First-principles data

Task: estimate the r²SCAN result for inverse spinel MgGa2O4 in Imma (uniaxial strain ε = -0.8% along [010]).
Answer: cell parameter a 5.817 Å, length of lattice vector b 5.851 Å, c-axis length 8.273 Å, density ρ 5.372 g/cm3, mean nearest-neighbor separation 1.905 Å and shortest Ga–X distance (X in the first shell) 1.851 Å
Experimentally, unstrained MgGa2O4 (spinel, Fd-3m) has a density of 5.298 g/cm³ (X-ray density).

Q: What does GGA-PBE give for Ga3AlAs2Sb2 in R3m (+0.75% isotropic strain within the (0001) plane)?
A: The cell parameter a is 4.277 Å, the c-axis length is 41.30 Å, the density ρ is 4.794 g/cm3, the mean nearest-neighbor separation is 2.560 Å, the shortest Sb–X distance (X in the first shell) is 2.647 Å and the maximum first-shell bond length around antimony is 2.696 Å.